Formula	Space group	Case	Method	Remark	Result
zinc-blende SiGe	-	fluorine interstitial adjacent to an oxygen interstitial (F_i–O_i), an ordered alloy, charge 0, spin 1/2, about Cs symmetry, nucleus: Ge with 4 Si at 2.40 Å, 3.83 Å from the atom with the most spin	HSE06	this charge is never the stable one; sensitive to the k-mesh; the isotropic part lacks core polarization	germanium-73 hyperfine tensor eigenvalue closest to zero -10.8 MHz; ⁷³Ge hyperfine principal value A_2 (ordered by magnitude) -11.2 MHz; principal component of A(⁷³Ge) with the largest absolute value -19.3 MHz
zinc-blende GaAs	F-43m	Ir on Ga's site, net spin 1 μB at charge +1 and 2 μB at charge 0	DD-r2SCAN + one-dimensional multiphonon theory with HSE06 coupling	the spin is unsure; from an extrapolated curve; other routes probably dominate; such values missed their lab check badly, and real capture can be far faster	σ_p(T = 300 K) for direct multiphonon capture of a hole at a defect of charge 0 1e-18 cm²
tetragonal TiSrO3	-	titanium-site platinum (Pt_Ti), charge -1, spin 1/2, about C1 symmetry, nucleus: O with 1 Ti at 1.92 Å, 1 Pt at 2.00 Å and 4 Sr at 2.62 to 2.90 Å, 2.0 Å from the atom with the most spin	HSE06	some of the distortion may be the host's own	isotropic ¹⁷O hyperfine constant A_iso -12.3 MHz; anisotropic ¹⁷O hyperfine coupling constant b (A∥ = a + 2b) -1.83 MHz; C_Q(¹⁷O) -6.02 MHz; EFG asymmetry (V_xx − V_yy)/V_zz 0.04; site spin magnetisation (Voronoi-cell integration) 0.009 electrons; s contribution to the site's PAW-sphere spin magnetisation 0.001 electrons
trivalent Si center back-bonded to two Si atoms and one O atom near the Si(001)/SiO2 interface	-	1.2 Å into the Si from interface 1, total charge +1, reaction: Si-H + H on an anion → bare Si + H2	r2SCAN + transition-state theory with a kT/h prefactor	one path at one site in one model; the reactants have a lower arrangement; the same calculation in HSE06 missed its lab check	log10 of the ZPE-corrected forward rate constant in s⁻¹ at 125 °C 5.4; log10 of the ZPE-corrected forward rate constant in s⁻¹ at 400 °C 8.7
CaF2(111)	-	reaction Ca(C2H5)2* → Ca vacancy + Ca(C2H5)2(g) at a top Ca atom (originally bonded to 7 F), 1.52 nm² cell	HSE06-D3(BJ)//r2SCAN+rVV10	not checked against measurements	E_des of the etch product 5.71 eV
AlGa7As8	F-43m, no. 216	gallium-site potassium (K_Ga), ordered alloy, 24g Wyckoff site, 4-fold As coordination, average bond length 2.46 Å	r2SCAN with HSE06 band edges	spin-orbit coupling matters here, and is left out	transition level ε(-/2-) measured from the VBM 0.87 eV; transition level ε(-/2-) measured down from the CBM 0.61 eV
amorphous oxide with a metal composition of In:Ga:Zn = 1:1:2	-	O atom (bonded to 2 In, 1 Ga and 1 Zn; 3.20 Å from the defect) at an O vacancy with one H 4.3 Å away (charge -1; as H on metal; the missing O was bonded to 2 In and 2 Zn; the metals nearest to the vacant site are In at 1.7 Å, Zn at 1.9 Å, Zn at 2.0 Å, Zn at 2.6 Å and Zn at 3.3 Å)	r2SCAN	not checked against measurements; a learned potential made the glass; it may ionize in a larger cell; metals trap two of the electrons, and in HSE06 such forms are almost never as stable as charge +1; includes a lasting rearrangement of the glass; without the cell's charged background, about 0.2 eV higher per unit of positive charge; with the core hole its sign may differ	initial-state O 1s binding energy relative to the average for oxygen in the defect-free film 0.22 eV; initial-state contribution to the O 1s binding energy shift, referenced to the same atom with no defect present -0.61 eV
diamond cubic Si	Fd-3m	B on Si's site next to Te on Si's site, charge 0, spin 1/2, about Cs symmetry	r2SCAN on HSE06 geometries	the cell is far too small for this state; sensitive to the k-mesh	total spin population on the B atoms 0.05 electrons; total spin population on the Si atoms 0.94 electrons; total spin population on the Te atoms 0.01 electrons
loss of one H atom from adsorbed H2O to the Mo(321) surface, leaving OH* and H*, at a (CH3)3CN precoverage of 3.0 per nm²	-	A = 1.67 nm²	harmonic transition-state theory on r2SCAN+rVV10//rev-vdW-DF2	the same calculation in rev-vdW-DF2 missed its lab check on clean surfaces' barriers; the layer has a lower arrangement that the search missed; counts from the reactant's rearranged layer; the top may be too high, as its layer is in a higher form than the reactant's; the search may have missed a lower arrangement of the layer; any barrier to entering the layer is left out	log10 of the reactive sticking coefficient at 300 °C, neglecting site blocking by the layer 0.0
adsorbate-free Co(0001)	-	band of the C-C stretch of CH bonded to two C (mixed with the bend of CH bonded to two C and Co; the highest in wavenumber of 4 such; 2 modes per cell) at the reacting site after the step aniline → NHPh* + H* (aniline dissociates at a bond to H), simulation cell of 0.8 nm²	r2SCAN+rVV10	the product may have lower forms	average length of the stretching bonds 1.435 angstrom; Cartesian interatomic force constant along the bond 25.5 eV/Å²; relative weight of the specified vibration in the band 38 %
clean GaN(10-10)	-	surface Ga atom (bonded to 3 N, and to O of the adsorbate; 0.1 Å above the adsorbate-free surface's top heavy atom) beside reacted RuO4 (split into O3Ru (on Ga and N) and O (on Ga)), adsorbate coverage of 1.01 per nm²	r2SCAN+rVV10	other products may be lower	Ga-N bond length (min) 1.90 angstrom; distance from Ga to its farthest bonded N neighbor 2.00 angstrom; Ga–O(ads) bond length 2.02 angstrom
freestanding (101)-oriented tetragonal ZrO2 (P42/nmc) thin film with a thickness of 6 cation layers	-	indexed on a 3.6 × 3.6 × 5.2 Å cell, with 2 H2O taken up on each face, doped with 1 Sr for Zr and 1 O vacancy per 45 Å² cell, dopants in the second cation layer	r2SCAN on r2SCAN+rVV10 geometries	not checked against measurements; includes a lasting rearrangement of the host	solution energy relative to rock-salt SrO and monoclinic ZrO2 -0.165 eV per Sr
single adatom of Ru on Ta(110) with one quarter of its top-layer sites taken by Mn	-	-	transition-state theory on RPBE with PBEsol's prefactor	not checked against measurements; the clean slab's structure differs between functionals; the added element's arrangement is assumed; the prefactor is assumed, and may be tenfold off	adatom-surface atom exchange rate per path at 25 °C 3400 s⁻¹; adatom-surface atom exchange rate per path at 100 °C 210000 s⁻¹; adatom-surface atom exchange rate per path at 250 °C 2.4e+07 s⁻¹; adatom-surface atom exchange rate per path at 400 °C 3.3e+08 s⁻¹
amorphous In-Ga oxide (In:Ga = 1:2)	-	Ga atom (bonded to 4 O at 1.81 to 1.91 Å), defect-free, quenched sample 5	LAK on r2SCAN geometries	such values missed their lab check; a learned potential made the glass	gallium-71 quadrupolar coupling C_Q 23.7 MHz
amorphous In-Zn-O with In:Zn = 2:1	-	O atom (bonded to 2 In and 2 Zn; 3.53 Å from the defect) at interstitial H (charge +1; as a hydroxyl; nearest metals In at 2.6 Å, In at 2.6 Å, In at 2.7 Å, Zn at 2.8 Å and Zn at 2.9 Å)	LAK on r2SCAN geometries	such values missed their lab check; a learned potential made the glass	C_Q(¹⁷O) -2.43 MHz
β-Si3N4(0001) with 6.0 NH2 and 6.0 NH per nm²	-	Ru atom (in a molecule with no bond to the surface; bonded to 10 C) of intact adsorbed (2,4-dimethylpentadienyl)(ethylcyclopentadienyl)ruthenium, coverage 0.67 per nm²	HSE06 ΔSCF on r2SCAN+rVV10 geometries	not checked against measurements; less sure for a transition metal in a compound	core-level Ru 3d5/2 binding-energy shift (relative to Ru bonded to 10 C in gaseous Ru(EtCp)(dmpd)) -0.59 eV